Calculated properties

w-Al0.75Sc0.25N with 6.25% Zr and 2.08% compensating vacancies on the cation sublattice, (0001) film at +1% biaxial strain, one quasi-random Al32Sc12Zr3N48 cell, uniform polarization reversal through the layered hexagonal structure by DFT-PBEsol (remark: the same calculation in r2SCAN+rVV10 missed its lab check; real films switch at far lower fields) -> intrinsic coercive field from the path's steepest slope (forward) 13.2 MV/cm, intrinsic coercive field from the path's steepest slope (backward) 12.6 MV/cm
polar orthorhombic (Pca21) ZrO2 with uncompensated vacancies on 1.56% of the O sites, (111) film at -2% biaxial strain, Zr32O63 cell, uniform polarization reversal with the polar and spacer layers swapping roles by r²SCAN+rVV10 -> mean travel of the anions relative to the cations 0.613 Å, effective charge of an anion over its travel -2.01 e
In-Ga-O in the amorphous phase (In:Ga at. ratio 2:1), O atom (bonded to 4 In; 3.44 Å from the defect) at an O vacancy (charge 0; the missing O was bonded to 1 In and 2 Ga; nearest metals In at 1.5 Å, Ga at 1.9 Å, In at 3.2 Å, Ga at 3.2 Å and Ga at 3.4 Å) by HSE06 on r²SCAN geometries (remark: such values missed their lab check; a learned potential made the glass; includes a lasting rearrangement of the glass) -> quadrupole coupling C_Q of ¹⁷O 0.85 MHz
the gas-phase dissociative ionization e⁻ + GaMe(Me-amd) → Ga(Me-amd) + CH3⁺ + 2 e⁻, Me-amd: N,N'-dimethylacetamidinato by CCSD(T)//ωB97X-D3(BJ) (remark: not checked against measurements) -> thermochemical threshold energy at 0 K 11.10 eV
detachment of the CCHCHCHCH ring from Mo(cyclo[CCHCHCHCH])(CO)2(NO)* on Mo(110), with the ring and Mo(CO)2(NO) both remaining adsorbed by RPBE//rev-vdW-DF2 (remark: a ligand is bound by another atom than usual; an adsorbate's ring lies on the surface, and has nearly left its metal; the barrier may be far too high, as the path may not begin at the reactant's lowest pose) -> activation barrier from the adsorbed reactant 1.12 eV
zinc-blende ZnSe in F-43m, #216, nearest-neighbor Cl_Se–H_i pair, charge 0, C2v symmetry, local vibrational mode: the 2nd highest of 4, a bend or wag of H across its bonds to Zn and Zn by RPBE at r²SCAN's lattice -> harmonic wavenumber (64-site cell, one k-point) 769 cm-1
amorphous InGaZnO_x (In/Ga/Zn molar ratio 3/1/1), O atom (bonded to 1 In, 1 Ga and 1 Zn; 2.76 Å from the defect) at an O vacancy with one H 2.9 Å away (charge -1; as H on metal; the missing O was bonded to 2 In, 1 Ga and 1 Zn; the metals nearest to the vacant site are In at 1.4 Å, Ga at 1.7 Å, In at 2.5 Å, Zn at 2.5 Å and In at 3.6 Å) by LAK on r²SCAN geometries (remark: such values missed their lab check; a learned potential made the glass; metals trap two of the electrons, and in HSE06 such forms are almost never as stable as charge +1) -> quadrupole coupling C_Q of ¹⁷O 3.96 MHz
oxygen vacancy in amorphous In–Ga–O (In:Ga = 1:2), 180-atom sample no. 3 by HISS + transition-state theory with r²SCAN prefactors (remark: a learned potential made the glass; not checked against measurements) -> log10 of the defect's diffusivity in cm²/s (at 100 °C, Fermi level at the conduction band minimum, with trapping at charge 0) -22.8, log10 of the defect's diffusivity in cm²/s (at 200 °C, Fermi level at the conduction band minimum, with trapping at charge 0) -17.9, log10 of the defect's diffusivity in cm²/s (at 300 °C, Fermi level at the conduction band minimum, with trapping at charge 0) -14.6, log10 of the defect's diffusivity in cm²/s (at 400 °C, Fermi level at the conduction band minimum, with trapping at charge 0) -12.4
amorphous InGaZnO_x (In/Ga/Zn molar ratio 1/2/1), O atom (bonded to 1 In, 2 Ga and 1 Zn; to 2 Ga and 1 Zn without the defect; 2.78 Å from the defect) at an O vacancy holding one H (charge +1; as H on metal; the missing O was bonded to 1 In and 2 Ga; nearest metals Ga at 1.9 Å, In at 2.1 Å, Ga at 2.4 Å, Zn at 2.8 Å and In at 3.6 Å) by HSE06 on r²SCAN geometries (remark: such values missed their lab check; a learned potential made the glass) -> quadrupole coupling C_Q of ¹⁷O 2.19 MHz
reaction H2O(a) + I(a) → HI(a) + OH(a) on Ni/Si-terminated (010) NiSi (axis setting b < a < c) by harmonic transition-state theory on RPBE//rev-vdW-DF2 -> log10 of the forward rate constant in s⁻¹ (200 °C, per site at unit coverages) 4.2, log10 of the forward rate constant in s⁻¹ (300 °C, per site at unit coverages) 5.7, log10 of the forward rate constant in s⁻¹ (400 °C, per site at unit coverages) 6.8, log10 of the backward rate constant in s⁻¹ (300 °C, per site at unit coverages) 8.2
Ga-Zn-O in the amorphous phase (Ga:Zn at. ratio 2:1), O atom (neighbours Ga at 1.84 Å (which has 4 O), Ga at 1.84 Å (4 O), Zn at 2.05 Å (4 O); 2.13 Å from the defect) at an O vacancy (charge +2; the missing O was bonded to 1 Ga and 2 Zn; nearest metals Ga at 1.9 Å, Zn at 2.9 Å, Ga at 2.9 Å, Zn at 3.0 Å and Zn at 3.1 Å) by r²SCAN with a full core hole (remark: such values missed their lab check; a learned potential made the glass) -> shift of the onset of the O K-edge absorption (relative to the same atom without the defect) -0.51 eV, shift of the centroid of the O K-edge absorption (relative to the same atom without the defect) -0.06 eV
product complex of the gas-phase ligand exchange PtH2(CH3)Cp + AlH3 → PtH3Cp + AlH2(CH3), singlet by r²SCAN-D4//ωB97X-D3(BJ) (remark: not checked against measurements) -> enthalpy at 298 K relative to the separated reactants -124.9 kJ/mol
rhenium (Re) in P6_3/mmc, #194, Au solute atom at an Re lattice site near the I2 SF on (0001) by DFT (r2SCAN) (remark: this method missed its lab check) -> change in the fault energy per 1% of sites (estimated for a dilute random solution) 18.0 mJ/m²
diffusion of boron in bulk copper by DFT (r2SCAN) (remark: this method missed its lab check) -> energy of the substitutional B above the most stable state of B there 0.14 eV, energy of the interstitial B above the most stable state of B there 0.00 eV
bare amorphous HfO2 substrate, C atom (in C5H7O2; bonded to 3 H and C; one of 2 alike) of reacted acetylacetone (enol) (split into C5H7O2 (on Hf) and H (on O)), coverage 0.84 per nm² by PBEsol ΔSCF on r²SCAN+rVV10 geometries (remark: its lab check passed, but had no case like this; one small patch, and a learned potential made the glass; other products may be lower) -> core-level C 1s binding energy (from the vacuum level of the adsorbate-free surface, calibrated to one measured line) 290.95 eV
amorphous SiO2 with 4.1 OH per nm², band of the bend of OH bonded to Si (mixed with the Si-O stretch of OH bonded to Si; the highest in wavenumber of 3 such; one mode per cell) at the reacting site after the step O-H* + O-MoCl4* → (O)2MoCl3* + HCl (earlier: MoCl5 binds at O-H and loses Cl as HCl), 1.5 nm² cell by r²SCAN+rVV10 (remark: one small patch, and a learned potential made the glass; the product may have lower forms) -> share of the named motion in the band 50 %
a 2-atom Mg cluster on bare rutile TiO2(110), lowest form found, unreacted with the surface by HSE06+D3(BJ)//r²SCAN+rVV10 (remark: the same calculation in r2SCAN+rVV10 missed its lab check; the program warned about an electronic state; depends on the slab's thickness) -> binding energy per atom against isolated adatoms (positive if bound) 0.48 eV, energy to detach one atom as an isolated adatom 0.95 eV, binding energy per atom against free atoms (positive if bound) 2.27 eV
reactant complex of the gas-phase abstraction Sb(N(CH3)2)3 + OH → Sb(CH3NCH2)(N(CH3)2)2 + H2O, doublet by r²SCAN-D4//ωB97X-D3(BJ) (remark: not checked against measurements) -> enthalpy at 298 K relative to the separated reactants -167.2 kJ/mol
a shorted capacitor of polar (Pca21) HfO2 (001) between Mo(110) electrodes, 8 cation planes thick, bcc Mo strained to fit the film, abrupt single-domain model, polarization counted from cubic fluorite, with 1/2 N added for each outermost cation at its top interface, polarized away from the top interface, planes counted from the interface that the polarization points away from by r²SCAN+rVV10 (remark: not checked against measurements) -> out-of-plane polar cation-anion offset in cation plane 2 0.29 Å, out-of-plane polar cation-anion offset in cation plane 3 0.30 Å, out-of-plane polar cation-anion offset in cation plane 4 0.30 Å, out-of-plane polar cation-anion offset in cation plane 5 0.31 Å, out-of-plane polar cation-anion offset in cation plane 6 0.31 Å, out-of-plane polar cation-anion offset in cation plane 7 0.31 Å
amorphous form of Ga2O3, O atom (bonded to 3 Ga; 2.67 Å from the defect) at an O vacancy with one H 3.0 Å away (charge -1; as H on metal; the missing O was bonded to 3 Ga; the metals nearest to the vacant site are Ga at 1.5 Å, Ga at 1.8 Å, Ga at 2.3 Å, Ga at 3.2 Å and Ga at 3.5 Å) by HSE06 on r²SCAN geometries (remark: such values missed their lab check; a learned potential made the glass; metals trap two of the electrons) -> quadrupole coupling C_Q of ¹⁷O 6.76 MHz
Zr(cyclo[C(CH3)CHCCHCH])(MeCp) adsorbed on Al-terminated D023-ZrAl3(110) by RPBE//rev-vdW-DF2 (remark: the same calculation in rev-vdW-DF2 missed its lab check; an adsorbate's ring lies on the surface, and has nearly left its metal) -> formation energy (against Zr(s), CH4(g) and H2(g)) 12.54 eV
the reaction Ti(N(CH3)2)3(Cp)* + H* → Ti(N(CH3)2)3* + CpH* on Si/Ti-terminated C54-TiSi2(131) (axes a < b < c) by r²SCAN+rVV10//rev-vdW-DF2 (remark: this method puts whole depositions too far uphill; an adsorbate's ring lies on the surface, and has nearly left its metal) -> reaction energy (each species adsorbed separately) -2.06 eV
TiN(111), with a full layer of O in the places of the next N, and H on one O in three, C atom (in C12H35HfN4; bonded to 2 H, N and C; one of 4 alike) of reacted Hf(NEtMe)4 (turned into C12H35HfN4 (with H3 from the slab, on O)), coverage 0.62 per nm² by r²SCAN on r²SCAN+rVV10 geometries (remark: an idealized termination; other products may be lower) -> Bader charge of C (ground state) 0.29 e, range of the initial-state C 1s shifts over the like atoms (highest less lowest) 0.18 eV
amorphous GeS2 network, reaction Ge-S + H2S → Ge-SH + H-S of one molecule with one Ge-S bond, at one 2.42 Å bond picked for a low product, with the attacked Ge bonded to 2 S, and the leaving S to 2 Ge at an angle of 89° to the bond by PBE0-D3(BJ) on r²SCAN+rVV10 geometries (remark: not checked against measurements; a learned potential made the glass) -> energy of the molecule beside the bond before it reacts (relative to the free gas and the empty glass) 0.25 eV